First-principles data

## orthorhombic Al3ZnAg4La2 [C222], neutral Al vacancy (5-fold site), supercell of 30 atoms
HSE results
average DOS within approximately ±0.4 eV of the Fermi level: 0.569 states/eV per atom